Simulation summary

Compound	Symmetry	System	Functional	Surface energy [J/m2]
CaSc4Pd5	P4/mmm	(001) surface, ending in half a plane of Ca over Pd	DFT-r2SCAN	0.99